Computed values

According to transition-state theory on optB88-vdW//r2SCAN+rVV10, the reaction O-H* + Ru(C6H6)(chd) → O-Ru(chd)(C6H6·H)* (Ru(C6H6)(chd) = (benzene)(1,3-cyclohexadiene)ruthenium) on amorphous SiO<sub>2</sub> film surface with an areal OH density of 4.1/nm² (1.45 nm² cell, gas at 10 Pa) (remark: r2SCAN+rVV10 missed its lab check on sticking probabilities; a lower path may exist; one patch of a glass that a learned potential made; the slab has a lower form; with estimated vibrations) has a log10 of the rate constant of the reaction from the adsorbed state in s⁻¹ (250 °C) of -3.9. According to HSE06 on r2SCAN geometries, a Zn atom (neighbours O at 1.94, 1.95, 1.97 and 2.03 Å; nearest metal Zn at 2.82 Å; 4.09 Å from the defect) at interstitial H (charge 0; as H on metal; nearest metals Zn at 1.7 Å, In at 2.1 Å, Zn at 2.4 Å, Zn at 2.9 Å and In at 3.0 Å) in amorphous indium-zinc oxide (1:1 In:Zn) (remark: a learned potential made the glass; the structure isn't a minimum in HSE06; this form is never the stable one in HSE06) has a net s spin on the atom (in its PAW sphere) of 0.001 electrons, a net p spin on the atom (in its PAW sphere) of 0.004 electrons and a net d spin on the atom (in its PAW sphere) of 0.005 electrons.